DFT results

gallium aluminum nitride GaAlN₂ (space group Pna2₁, No. 33), temperature: 600, bands: hse06, carriers: holes, doping: 19 by strained cells' levels (r²SCAN, without spin-orbit coupling) => DP constant for holes 3.1 eV
Ca₃P₄Si₂ (space group P2₁/c, No. 14) by strained cells' levels (r²SCAN, without spin-orbit coupling) => DP constant for holes 1.7 eV
thallium silver tin telluride Tl₂Ag₂SnTe₄ (space group Fmm2, No. 42) by strained cells' levels (r²SCAN, without spin-orbit coupling) => DP constant for holes 1.8 eV
ternary skutterudite Ge₃Ir₂Se₃ (space group R3̄, No. 148) by strained cells' levels (r²SCAN, without spin-orbit coupling) => DP constant for holes 3.4 eV
AsBe₂Ge₂P₃ (space group C2, No. 5) by strained cells' levels (r²SCAN, without spin-orbit coupling) => DP constant for holes 1.8 eV
strontium phosphide Sr₃P₄ (space group Fdd2, No. 43), temperature: 900, bands: hse06, carriers: holes, doping: 19 by strained cells' levels (r²SCAN, without spin-orbit coupling) => DP constant for holes 1.9 eV
sodium phosphide NaP (space group P2₁2₁2₁, No. 19) by strained cells' levels (r²SCAN, without spin-orbit coupling) => DP constant for holes 0.9 eV
In₂O₅P (space group P1̄, No. 2) by strained cells' levels (r²SCAN, without spin-orbit coupling) => DP constant for holes 3.0 eV